With r²SCAN+rVV10, we obtain for UTe₄Cl₆ [C2/m] an E$_{form}$ of -1.2 eV per atom.

With r2SCAN meta-GGA, we obtain for Y$_3$Mg$_3$Pd$_2$Ga [P-62m, No. 189] an E$_{form}$ of -0.6 eV per atom.

Calculations on CsK2MgF5 [Immm] with r2SCAN meta-GGA yield an E$_{form}$ of -3.3 eV per atom.

Calculations on Na$_3$Ca$_2$OsO$_6$ [C2/m, No. 12] with r2SCAN meta-GGA yield an E$_{form}$ of -2.2 eV per atom.

With r2SCAN meta-GGA, we obtain for Li$_2$CdO$_2$ [P-3m1, No. 164] an E$_{form}$ of -1.7 eV per atom.

Calculations on Na3Pb2US6 [C2/m] with r2SCAN meta-GGA yield an E$_{form}$ of -1.3 eV per atom.

Calculations on La$_2$Pd$_4$CuP$_3$ [P-4m2, No. 115] with r2SCAN meta-GGA yield an E$_{form}$ of -1.0 eV per atom.

With r2SCAN meta-GGA, we obtain for Sr$_3$EuIrO$_6$ [R-3c, No. 167] an E$_{form}$ of -2.6 eV per atom.